First-principles data

[DFT-HSE06] a Ga vacancy with added H near the interface of pseudomorphic Al0.25Ga0.75N on GaN(0001), 4.2 Å into the Al0.25Ga0.75N from interface 1, the Ga face, (0001), of GaN against Al0.25Ga0.75N (remark: one site in one model; shallow levels aren't counted; the defect moves or rebonds away from this site; a broken-symmetry spin state): stable charge state at the VBM of GaN = 4 e, stable charge state at the CBM of GaN = -2 e
[HISS] Ga dangling bond (backed by three N) after F addition, near the interface of Si₃N₄ on the polar faces of GaN, 0.6 Å deep in GaN, interface 1, Ga-face (0001) GaN/Si₃N₄ (remark: one site in one model; shallow levels aren't counted; a lower structure may be missing; the passivant also bonds to other atoms; the carrier is trapped on other atoms nearby): stable charge state at the VBM of GaN = 2 e, stable charge state at the CBM of GaN = 0.00 e
[DFT-HSE06] Mg_Ga defect near the Al₂O₃-on-GaN(0001) interface, 3.5 Å deep in GaN, interface 1, Ga-face (0001) GaN/Al₂O₃ (remark: one site in one model; shallow levels aren't counted): stable charge state at the VBM of GaN = 1 e, stable charge state at the CBM of GaN = -1 e
[TASK] Ga vacancy near the SiO₂/GaN(11̄00) interface, 3.4-Å depth into GaN relative to interface 2, bonded to 4 N atoms (remark: one site in one model; shallow levels aren't counted; the defect moves or rebonds away from this site): stable charge state at the VBM of GaN = 3 e, stable charge state at the CBM of GaN = -3 e